When Co2NiAl (space group Fm-3m, No. 225) (6 GPa) is calculated with SevenNet-l3i5 (machine-learned potential), the lowest optical phonon frequency at Γ (imaginary shown as negative) is 243.4 cm-1.
We ran WC on cubic Laves phase LuAl2 (space group Fd-3m, No. 227) and found that its lowest optical phonon frequency at Γ (imaginary shown as negative) is 111.9 cm-1.